| Formula | Space group | System | Theory | Remark | Result |
|---|---|---|---|---|---|
| lithium barium aluminum sulfide (LiBa$_2$AlS$_4$) | P2$_1$/m, no. 11 | point defect $\mathrm{Br_{S}}$ (site 1 of 3), 1 in 16 | DFT-LDA | doubtful: it includes the strain energy of another functional's geometry | energy of substitution 0.85 eV |
| Ti$_6$AuGa$_5$ intermetallic | Immm, no. 71 | - | HSE | - | mean density of states in a window of roughly ±0.4 eV centred on E$_F$ 0.586 states/eV per atom |
| Ca2NiC2 | P-3m1 | - | GGA-PBEsol | - | V/N 16.8 Å³ per atom |
| PtCu$_3$ intermetallic | Pm$\bar{3}$m, no. 221 | point defect $\mathrm{Mo_{Cu}}$, 1 in 24 | HSE | - | energy of substitution 1.06 eV |
| Ag$_2$CuAsO$_4$ | P1, no. 1 | - | r2SCAN+D4 | - | calculated widest DOS gap near the Fermi level E$_F$ 0.326 eV; calculated highest occupied to lowest unoccupied eigenvalue gap 0.326 eV |
| OsAl$_2$ intermetallic | I4/mmm, no. 139 | (001) slab, 4.1 Å film | DFT-LDA | doubtful: it includes the strain energy of another functional's geometry | surface energy 2.17 J m-2 |
| Sn$_4$GeC$_3$ | Cm, no. 8 | - | PET-OMAD-S (machine-learned potential) | - | G$_{Hill}$ 29.00 GPa; Young's modulus (Voigt–Reuss–Hill average) 77.99 GPa; highest Γ-point phonon frequency of the simulation cell 872.4 1/cm; Voigt-Reuss-Hill Poisson ratio ν$_{VRH}$ 0.345; v$_L$ (polycrystal) 4.350 km/s; polycrystalline transverse sound velocity 2.118 km/s |
| Pb$_4$SnS$_4$Se | Cm, no. 8 | (010) slab, 6.3 Å film | GGA-PBEsol | - | CBM depth below vacuum 3.89 eV |